SiO2(101) surface in the α-cristobalite phase with a silanol number of 4.9 OH/nm² (single silanols), etch step (*CH2)SiF2(CH3) + HF(g) + NH3(g) → *CH3 + NH3(g) + SiF3(CH3)(g) (HF breaking the last Si-C back bond, with NH3 as the proton's relay), 1.63 nm² cell
functional: HSE06-D3(BJ)//r2SCAN+rVV10 with a ωB97M-V cluster correction
remark: not checked against measurements; a proton is already shared or passed in the adsorbed state
E_coads (both molecules before reaction, negative when bound): -1.59 eV